crystal  space group  system  method  remark  result
C-type yttria  -  vacant O site, charge -1, spin 1/2, about C1 symmetry, nucleus: Y with 5 O at 2.25 to 2.37 Å, with the most spin  HSE06  -  site spin magnetisation (Voronoi-cell integration) 0.263 electrons; s-orbital spin population in the atom's PAW sphere 0.007 electrons; spin-up minus spin-down p occupation in the atom's PAW sphere 0.040 electrons; N_d↑ − N_d↓ in the atom's PAW sphere 0.122 electrons; f-orbital spin population in the atom's PAW sphere 0.002 electrons
amorphous-phase InGaZnO4  -  Zn atom (neighbours O at 1.94, 1.95, 1.97 and 2.05 Å; nearest metal Ga at 3.07 Å; 2.74 Å from the defect) at interstitial H (charge 0; as H on metal; nearest metals Zn at 1.8 Å, Zn at 2.7 Å, Ga at 3.0 Å, Ga at 3.3 Å and Ga at 3.3 Å)  r²SCAN  a learned potential made the glass; this form is never the stable one in HSE06  s-orbital spin population in the atom's PAW sphere -0.001 electrons; on-site p spin magnetisation within the PAW radius -0.002 electrons; d component of the site-projected spin magnetisation (PAW sphere) 0.001 electrons
freestanding (100)-oriented Hf0.5Zr0.5O2 thin film 6 cation layers thick, cut from the ferroelectric orthorhombic Pca2_1 phase  -  polarization along the c axis, alternating Hf/Zr layers, coverage of 1 HF per 26 Å² on each surface  HSE06 on r²SCAN+rVV10 geometries  this method missed its lab check; sensitive to the arrangement of H; the k-mesh can miss a band edge  bulk-based ionization potential (IP) of the positive polar face 8.68 eV; ionization energy (IE) from the bulk VBM at the face with negative polarization charge 8.90 eV
GaN in the flat-layer P6_3/mmc-type hexagonal structure (planarity imposed), 16.7% of cation sites occupied by La  -  wz (0001) in-plane lattice, ε_∥ = -1%, 1 SQS, Ga40La8N48  HSE06 on r²SCAN+rVV10 geometries  this method missed its lab check  calculated E_g (counting any defect levels) 2.1 eV
Si3N4 on polar-face GaN  -  N atom (bonded to 1 Si at 1.75 Å and 3 Ga at 1.93 to 2.02 Å; 0.8 Å into the GaN from the interface at the N face (000-1) of GaN) in a stack  HSE06 ΔSCF  atoms' shifts narrowly missed their lab check; one small model of the interface  N 1s CLS vs. mean BE inside GaN 0.51 eV
wurtzite AlN  P63mc  As on Al's site, charge -1, spin 1/2, about Cs symmetry  r²SCAN on HSE06 geometries  this charge is never the stable one  total aluminum spin population 0.14 electrons; total arsenic spin population 0.46 electrons; total nitrogen spin population 0.41 electrons
gaseous ZrHCl⁺  -  doublet, cation of: chlorohydridozirconium  ωB97X-D3(BJ)  -  interatomic distance d(Zr-H) 1.797 Å; interatomic distance d(Zr-Cl) 2.234 Å; angle between the Zr–Cl and Zr–H bonds 104 deg
vitreous ZrO2  -  reaction Zr-O + H2 → Zr-H + H-O of one molecule with one Zr-O bond, for one representative 2.12 Å Zr–O bond, attacked Zr coordinated by 7 O, leaving O by 3 Zr, at 107° and 108° to the breaking bond  PBE0-D3(BJ) on r²SCAN+rVV10 geometries  barely checked against measurements; a learned potential made the glass; other bonds change too; probably about 0.2 eV too low, to judge by coupled cluster on molecules; the search is unsure in glasses with a metal; the attacked bond doesn't fully break  TS energy (relative to the isolated molecule and bare glass) 2.16 eV; barrier height from the molecule's lowest-energy configuration adjacent to the bond 1.09 eV
clean Ru(0001)  -  band of the antisymmetric C-H stretch of CH3 bonded to Ru and Si (2 modes per cell) at the reacting site before the step Cl* + SiMe3* → SiMe3Cl (earlier: SiMe3Cl dissociates at its bond to Cl), 1.0 nm² per periodic cell  rev-vdW-DF2  not checked against measurements  IR intensity per cell with the field normal to the surface 0.1 km/mol
titanium monosilicide  Pnma, No. 62  freestanding 0.85-nm-diameter nanowire oriented along the [010] direction, wire stoichiometry Ti7Si7, 14 atoms in the 1D unit cell, temperature 300 K, axial current flow  RPBE on rescaled r²SCAN geometries  not checked against measurements  ballistic conductance G_b 3.55 G₀; specific ballistic conductance G_b/A 0.474 ×10¹⁵ S/m²; per-area ballistic conductance ratio (G/A)/(G/A)_bulk 1.88; bulk-normalized conductivity (CRTA, same τ as bulk) 1.25; G↑/(G↑ + G↓) in the ballistic limit (↑ = majority spin) 55 %
HfO2 (T phase, P42/nmc symmetry)  -  lattice-matched to the polar phase's (111) plane under -3% biaxial strain, in its own preferred orientation by energy  r²SCAN+rVV10  not checked against measurements; the tetragonal cell is distorted, and is tetragonal only on average  minimum pseudocubic lattice parameter 5.110 Å; intermediate pseudocubic lattice parameter 5.127 Å; longest pseudocubic axis 5.363 Å
Al(CH3CH(CH2)CH3)(iPr-amd) adsorbed on Al/Co-terminated CoAl(110)  -  iPr-amd: N,N'-diisopropylacetamidinate  optB88-vdW//rev-vdW-DF2  the same calculation in rev-vdW-DF2 missed its lab check  ΔE_f [Al(s), CH4(g), NH3(g), H2(g) reference] 5.58 eV
3C-silicon carbide  -  interstitial Ni, uncharged defects, concentration 1×10^20 cm^-3  PBEsol (partly with r²SCAN force constants) + T-matrix and Boltzmann transport  the same calculation in r2SCAN missed its lab check; may not be converged in the phonon mesh  k_L (T = 200 K) 304 W m-1 K-1; k_L (T = 400 K) 168 W m-1 K-1; k_L (T = 600 K) 118 W m-1 K-1
InAs (F-43m) with 6.25% of the As atoms replaced by Te (1.1×10²¹ cm⁻³)  -  neutral dopants in a periodic supercell, lattice constants fixed at the undoped r2SCAN+rVV10 values, without SOC  LAK on r²SCAN geometries  not checked against measurements  E_F relative to the CB edge (undoped host, rigid bands, equal number of added electrons) 1.318 eV; Fermi-level density of states N(E_F) for the same number of electrons in rigid host bands 5.4e+21 per eV per cm³
amorphous 1:1:4 indium-gallium-zinc oxide  -  Zn atom (bonded to 4 O; 2.48 Å from the defect) at interstitial H (charge -1; as a hydroxyl; nearest metals Zn at 2.5 Å, Zn at 2.5 Å, Zn at 2.5 Å, Zn at 2.6 Å and Zn at 3.1 Å)  LAK on r²SCAN geometries  such values missed their lab check; a learned potential made the glass; metals trap two of the electrons, and in HSE06 such forms are almost never as stable as charge +1  ⁶⁷Zn quadrupole coupling C_Q (eQV_zz/h) -16.2 MHz
Ga dangling bond (backed by three N) with added F near the interface of SiO2 on the polar faces of GaN  -  0.7 Å inside GaN from interface 1, SiO2/GaN on the (0001) Ga face  r²SCAN  one site in one model; the site was built around H, so may be tight; a lower structure may be missing; not checked against measurements  energy change upon passivation, with atoms supplied by or released as F2 molecules and the Fermi energy at the center of the GaN bandgap (negative when exothermic) -3.42 eV; passivation reaction energy (negative if exothermic) from HF, releasing 1/2 H2 (Fermi level at mid-gap of GaN) -0.60 eV